I4/mmm TiAl3(001) on F-43m ZnTe(100); r²SCAN+rVV10; shortest distance across the interface: 2.66 Å; potential step due to the interface dipole: -1.43 eV
HoRh(100) (Pm3̄m)/Bi₂SiO₅(100) (Cmc2₁) stack; r²SCAN+rVV10; shortest distance across the interface: 2.11 Å; potential step due to the interface dipole: -0.74 eV
LuPd(110) (Pm3̄m)/ZnSe(110) (F4̄3m) stack; r²SCAN+rVV10; shortest distance across the interface: 2.48 Å; potential step due to the interface dipole: -0.96 eV
C2/c ZnSiO3(100) on Fd-3m Si(111); r²SCAN+rVV10; shortest distance across the interface: 1.69 Å
P-6m2 MoP(10-11) on P63/mmc LaSeF(10-10); r²SCAN+rVV10; shortest distance across the interface: 2.10 Å; potential step due to the interface dipole: 0.62 eV
Mo₂N(101) (I4₁/amd)/YOF(0001) (R3̄m) stack; r²SCAN+rVV10; shortest distance across the interface: 2.18 Å; potential step due to the interface dipole: 1.23 eV
Pm-3m YAg(110) on P-3m1 Ge2Sb2Te5(0001); r²SCAN+rVV10; shortest distance across the interface: 2.76 Å; potential step due to the interface dipole: -0.74 eV
Pnma NiSi(111) on Ibam SiSe2(100); r²SCAN+rVV10; shortest distance across the interface: 2.29 Å; potential step due to the interface dipole: 0.45 eV
Fd-3m SrPd2(100) on Cmcm AgCuS(010); r²SCAN+rVV10; shortest distance across the interface: 2.39 Å; potential step due to the interface dipole: -2.63 eV
HfIr₃(110) (Pm3̄m)/MgAl₂O₄(110) (Fd3̄m) stack; r²SCAN+rVV10; shortest distance across the interface: 1.99 Å; potential step due to the interface dipole: 0.00 eV
GaAs(100) (F4̄3m)/ZnSnAs₂(100) (I4̄2d) stack, lattice match 3; r²SCAN+rVV10; minimum film–substrate interatomic distance: 2.42 Å
TiAl(001) (P4/mmm)/InPS₄(100) (I4̄) stack; r²SCAN+rVV10; shortest distance across the interface: 2.35 Å; potential step due to the interface dipole: -0.74 eV
Nb₃Sn(110) (Pm3̄n)/GdAlO₃(001) (Pnma) stack; r²SCAN+rVV10; shortest distance across the interface: 2.01 Å; potential step due to the interface dipole: 0.28 eV
Te(101̄0) (P3₁21)/Ba₂In₂O₅(100) (Ima2) stack; r²SCAN+rVV10; shortest distance across the interface: 1.92 Å
Fm-3m Co2FeGa(111) on Fm-3m Na2O(111); r²SCAN+rVV10; shortest distance across the interface: 1.99 Å; potential step due to the interface dipole: 3.75 eV
La₂BiO₂(101) (I4/mmm)/CaF₂(110) (Fm3̄m) stack; r²SCAN+rVV10; shortest distance across the interface: 2.19 Å; potential step due to the interface dipole: 0.58 eV
Zr₅Te₄(100) (I4/m)/MgSe₂(110) (Pa3̄) stack; r²SCAN+rVV10; shortest distance across the interface: 2.49 Å; potential step due to the interface dipole: -1.42 eV
ZrTe₂(0001) (P3̄m1)/LaYO₃(110) (Pnma) stack; r²SCAN+rVV10; shortest distance across the interface: 2.88 Å; potential step due to the interface dipole: 0.82 eV
VRh₃(111) (Pm3̄m)/NbBO₄(110) (I4₁/amd) stack; r²SCAN+rVV10; shortest distance across the interface: 1.90 Å
Zn(0001) (P6₃/mmc)/Si₃Ge(210) (P4̄m2) [diamond structure (310)] stack; r²SCAN+rVV10; shortest distance across the interface: 2.42 Å; potential step due to the interface dipole: -0.91 eV
TiC(100) (Fm3̄m)/In₅Cl₉(011̄2) (R3̄c) stack; r²SCAN+rVV10; shortest distance across the interface: 2.63 Å; potential step due to the interface dipole: -0.32 eV
V₂AlC(0001) (P6₃/mmc)/InF₃(0001) (R3̄c) stack; r²SCAN+rVV10; shortest distance across the interface: 1.90 Å; potential step due to the interface dipole: 0.01 eV
TiAl(110) (P4/mmm)/SrZn₂P₂(101̄1) (P3̄m1) stack; r²SCAN+rVV10; shortest distance across the interface: 2.43 Å; potential step due to the interface dipole: 1.14 eV
TaGe₂(0001) (P6₂22)/Te(101̄0) (P3₁21) stack; r²SCAN+rVV10; shortest distance across the interface: 2.63 Å; potential step due to the interface dipole: -0.21 eV